Calculated properties

Q: What does r²SCAN give for monoclinic Y2TaC2 (C2/c) (face: (1 0 -1), rich: C)?
A: The E_surf of the energetically preferred (10−1) termination in the C-rich limit is 1.40 J m⁻² and the Φ of the (10−1) surface (lowest-energy termination, C-rich limit) is 2.82 eV.